Computed values

Hf-Zr-Co compound HfZrCo$_2$ (P4/mmm)
functional: r2SCAN
electric field gradient V$_{zz}$ at Hf: -0.73 ×10²¹ V/m²
(V$_{xx}$ − V$_{yy}$)/V$_{zz}$ at the Hf site: 0.00
unsigned quadrupole coupling constant (QCC) of Hf: 59.2 MHz
highest Hf NQR frequency: 12.7 MHz
electric field gradient V$_{zz}$ at Zr: 0.41 ×10²¹ V/m²
(V$_{xx}$ − V$_{yy}$)/V$_{zz}$ at the Zr site: 0.00

Co-Ni-Pt compound Co$_3$NiPt$_4$ (I4/mmm)
functional: r2SCAN
electric field gradient V$_{zz}$ at Ni: 2.62 ×10²¹ V/m²
(V$_{xx}$ − V$_{yy}$)/V$_{zz}$ at the Ni site: 0.00
unsigned quadrupole coupling constant (QCC) of Ni: 10.3 MHz
highest Ni NQR frequency: 5.13 MHz

Ca2RhPuO6 (P21/c)
functional: r2SCAN+U
electric field gradient V$_{zz}$ at Ca: -2.49 ×10²¹ V/m²
(V$_{xx}$ − V$_{yy}$)/V$_{zz}$ at the Ca site: 0.56
unsigned quadrupole coupling constant (QCC) of Ca: 2.45 MHz
highest Ca NQR frequency: 0.509 MHz
electric field gradient V$_{zz}$ at Rh: 0.82 ×10²¹ V/m²
(V$_{xx}$ − V$_{yy}$)/V$_{zz}$ at the Rh site: 0.65

Ca-Ag-Ga-Al compound Ca$_2$Ag$_3$Ga$_4$Al (P$\bar{4}$m2)
functional: r2SCAN
electric field gradient V$_{zz}$ at Ca: 1.41 ×10²¹ V/m²
(V$_{xx}$ − V$_{yy}$)/V$_{zz}$ at the Ca site: 0.13
unsigned quadrupole coupling constant (QCC) of Ca: 1.39 MHz
highest Ca NQR frequency: 0.297 MHz
electric field gradient V$_{zz}$ at Al: -0.87 ×10²¹ V/m²
(V$_{xx}$ − V$_{yy}$)/V$_{zz}$ at the Al site: 0.00

Th-Ni-In compound ThNiIn (P$\bar{6}$2m)
functional: r2SCAN
electric field gradient V$_{zz}$ at Th: -17.1 ×10²¹ V/m²
(V$_{xx}$ − V$_{yy}$)/V$_{zz}$ at the Th site: 0.90
unsigned quadrupole coupling constant (QCC) of Th: 1288 MHz
highest Th NQR frequency: 347 MHz
electric field gradient V$_{zz}$ at In: 5.94 ×10²¹ V/m²
(V$_{xx}$ − V$_{yy}$)/V$_{zz}$ at the In site: 0.48

Rb$_3$Y$_2$PuO$_6$ (rubidium yttrium plutonium oxide) (C2/m)
functional: r2SCAN+U
electric field gradient V$_{zz}$ at Y: 8.44 ×10²¹ V/m²
(V$_{xx}$ − V$_{yy}$)/V$_{zz}$ at the Y site: 0.04

Sr-Pd-Bi compound SrPdBi (P$\bar{6}$m2)
functional: r2SCAN+rVV10
electric field gradient V$_{zz}$ at Sr: -0.27 ×10²¹ V/m²
(V$_{xx}$ − V$_{yy}$)/V$_{zz}$ at the Sr site: 0.00
unsigned quadrupole coupling constant (QCC) of Sr: 2.01 MHz
highest Sr NQR frequency: 0.334 MHz
electric field gradient V$_{zz}$ at Pd: 9.88 ×10²¹ V/m²
(V$_{xx}$ − V$_{yy}$)/V$_{zz}$ at the Pd site: 0.00

C18H15Cl6NO5 (P1)
functional: r2SCAN+rVV10
electric field gradient V$_{zz}$ at N: -10.3 ×10²¹ V/m²
(V$_{xx}$ − V$_{yy}$)/V$_{zz}$ at the N site: 0.21
unsigned quadrupole coupling constant (QCC) of N: 5.07 MHz
highest N NQR frequency: 4.07 MHz

TiHfGe$_2$O$_8$ (I$\bar{4}$m2)
functional: r2SCAN
electric field gradient V$_{zz}$ at Hf: 33.5 ×10²¹ V/m²
(V$_{xx}$ − V$_{yy}$)/V$_{zz}$ at the Hf site: 0.00
unsigned quadrupole coupling constant (QCC) of Hf: 2727 MHz
highest Hf NQR frequency: 584 MHz
electric field gradient V$_{zz}$ at Ti: 4.59 ×10²¹ V/m²
(V$_{xx}$ − V$_{yy}$)/V$_{zz}$ at the Ti site: 0.00

W$_2$CoLa$_2$Sr$_2$O$_{12}$ (R$\bar{3}$m)
functional: r2SCAN+U
electric field gradient V$_{zz}$ at W: 13.6 ×10²¹ V/m²
(V$_{xx}$ − V$_{yy}$)/V$_{zz}$ at the W site: 0.00

RaBePO$_4$F (Cc)
functional: r2SCAN
electric field gradient V$_{zz}$ at Ra: 12.1 ×10²¹ V/m²
(V$_{xx}$ − V$_{yy}$)/V$_{zz}$ at the Ra site: 0.82
electric field gradient V$_{zz}$ at Be: 0.071 ×10²¹ V/m²
(V$_{xx}$ − V$_{yy}$)/V$_{zz}$ at the Be site: 0.38
unsigned quadrupole coupling constant (QCC) of Be: 0.091 MHz
highest Be NQR frequency: 0.047 MHz

BaSr$_4$Cu$_2$N$_4$ (barium strontium copper nitride) (P4/ncc)
functional: r2SCAN
electric field gradient V$_{zz}$ at N: -1.94 ×10²¹ V/m²
(V$_{xx}$ − V$_{yy}$)/V$_{zz}$ at the N site: 0.53
unsigned quadrupole coupling constant (QCC) of N: 0.958 MHz
highest N NQR frequency: 0.847 MHz